Simulation summary

With TASK on r2SCAN geometries, we obtain for 4H-SiC (P63mc) doped with thallium to 3.0×10²¹ cm⁻³ (6.25% of the carbon sites) (periodic neutral impurity centers of 3m symmetry, hexagonal site with a first shell of 4 Si, pristine r2SCAN lattice vectors, non-SOC calculation) (remark: not checked against measurements; the structure may be peculiar to so small a cell; another form is close in energy, and other methods may prefer it) a theoretical average energy of the next-to-lowest dopant band within the band gap, referenced to the valence-band maximum of 1.87 eV, a theoretical second-lowest gap impurity band minimum relative to the VBM of 1.47 eV, a theoretical top of the second-lowest impurity band in the gap above the valence band edge of 2.17 eV, an occupation fraction of the 2nd-lowest gap-state impurity band of 100 %, a localisation on Tl of the next-to-lowest impurity band in the gap of 32 % and a Tl neighbor projection of the second-lowest in-gap impurity band of 24 %.